DFT results

[r2SCAN] interstitial H near the interface of Si3N4 on Si(111), 2.4 Å into the Si from interface 1, bonded to 1 Si at charge +1, bonded to 1 Si at charge -1, Fermi level at the VBM of Si, against H2 molecules (remark: one site in one model; not checked against measurements): formation energy, charge state +1 = -0.01 eV, formation energy, charge state 0 = 1.26 eV, formation energy, charge state -1 = 1.99 eV
[HISS] O vacancy near the interface of Al₂O₃/SiO₂ on Si(001), 1.4 Å into the amorphous SiO2 from interface 4, the lower (001) face of Si against SiO2, at a site bonded to 2 Si, Fermi level at the VBM of Si, against O2 molecules (remark: one site in one model; includes a wider rearrangement of the stack; not checked against measurements): formation energy, charge state +2 = 6.18 eV
[r2SCAN+rVV10//rev-vdW-DF2] CHCCCHC/Ir(100) (remark: the same calculation in rev-vdW-DF2 missed its lab check): formation energy (reference species: CH₄(g), H₂(g)) = 5.88 eV
[r2SCAN+rVV10//rev-vdW-DF2] CH₃CHCH adsorbed on the Si/Ti termination of Ti₅Si₃(0001) (remark: the same calculation in rev-vdW-DF2 missed its lab check; run without spin, with rev-vdW-DF2's change with spin added; the program warned about an electronic state; some starts fell apart, so it may be short-lived): formation energy (reference species: CH₄(g), H₂(g)) = 1.40 eV
[RPBE//rev-vdW-DF2] cyclo-C(CHCO)CHCHCHCH adsorbed on Rh(100) (remark: the same calculation in rev-vdW-DF2 missed its lab check): formation energy (gas-phase references: H₂O, CH₄, H₂) = 8.73 eV
[optB88-vdW//rev-vdW-DF2] CCHCHCC adsorbed on the mixed aluminum/cobalt-terminated (110) face of CoAl already carrying 13.2 aluminum adatoms per square nanometer, simulation cell of 0.91 nm² in the surface plane (remark: the same calculation in rev-vdW-DF2 missed its lab check on clean surfaces): formation energy (reference species: CH₄(g), H₂(g)) = 6.44 eV
[r2SCAN] interstitial H atom close to the interface of HfO₂/SiO₂ with Si₀.₇₅Ge₀.₂₅(001) pseudomorphically strained to Si, 1.4 Å into the amorphous SiO2 from interface 1, the upper (001) face of Si0.75Ge0.25 against SiO2, bonded to 2 Si at charge +1, bonded to 1 Si at charge -1, Fermi level at the VBM of Si0.75Ge0.25, against H2 molecules (remark: one site in one model; its depth differs with its charge; not checked against measurements): formation energy, charge state +1 = 0.94 eV
[rev-vdW-DF2] Pt(CH₃)(CO)₂/Pt(111) (remark: this method missed its lab check; a ligand is bound by another atom than usual): E_f (vs. Pt(s), CH₄(g), H₂O(g), H₂(g)) = 3.09 eV
[rev-vdW-DF2] AlH₃Cl adsorbed on the Al/Ru termination of RuAl(110) (remark: this method missed its lab check): energy of formation from Al(s), HCl(g) and H₂(g) = -3.58 eV
[RPBE//rev-vdW-DF2] ZrHI3 adsorbed on Al-terminated D023-ZrAl3(110) (remark: the same calculation in rev-vdW-DF2 missed its lab check): energy of formation from Zr(s), HI(g) and H₂(g) = -5.38 eV
[HSE06] one extra water molecule, undissociated or as two hydroxyl groups, in amorphous Ga-Zn oxide with Ga:Zn = 1:2, at a site beside a void where it rests at charge 0 as two hydroxyls, with O bonded to Ga at 1.98 Å, Zn at 2.06 Å, Zn at 2.11 Å, and O bonded to Zn at 2.03 Å, Zn at 2.08 Å, Zn at 2.09 Å, Fermi level at the conduction band minimum, against water vapour (remark: a learned potential made the glass; not checked against measurements, and a related check on crystals missed; without dispersion; one site in one model): formation energy of the defect in the 0 charge state = -1.23 eV
[r2SCAN] chlorine interstitial (Cl_i) in amorphous In-Ga oxide with In:Ga = 1:2, at a site where it rests at charge -1 as a chloride ion, with Cl bonded to Ga at 2.18 Å, Fermi level at the conduction band minimum, against ½Cl2 (remark: a learned potential made the glass; not checked against measurements; one site in one model; includes a lasting rearrangement of the glass): formation energy of the defect in the -1 charge state = -0.79 eV